First-principles data

La4PdAg3 (space group P4/mmm), Cd substituting for Pd, 1 in 4 by HSE => DOS within ~0.4 eV of EF 0.707 states/eV per atom
Pd5Sn (space group Cmmm, no. 65) by MS-PBEl => DOS within ~0.4 eV of EF 0.765 states/eV per atom
HfS3TeZr (space group P-3m1, no. 164), Cl(S) defect (site 3 of 3), 1 in 18 by MS0 => DOS within ~0.4 eV of EF 0.278 states/eV per atom
C5Ti4Zr2 (space group C2/m, no. 12), Na(Zr) defect, 1 in 6 by TM => DOS within ~0.4 eV of EF 0.377 states/eV per atom
Ag2Al2Sr (space group P4/nmm, no. 129) by HSE => DOS within ~0.4 eV of EF 0.451 states/eV per atom
N5NbTi2Zr2 (space group R3m, no. 160), Vac(Zr) (q = 0) defect (site 2 of 2), 40-atom cell by r²SCAN (remark: doubtful: the cells may differ in a second way, such as a distortion that only some of them made, so their differences needn't come from the stated change) => DOS within ~0.4 eV of EF 0.344 states/eV per atom
Ti12InSn3 (space group Pmmm) by SCAN+rVV10 => DOS within ~0.4 eV of EF 1.411 states/eV per atom
AgCoCu (space group P2/m, no. 10) by GGA-PBEsol => DOS within ~0.4 eV of EF 0.837 states/eV per atom, spin polarization near the Fermi level -61.22 %, largest local magnetic moment (spin contribution) 1.722 μ_B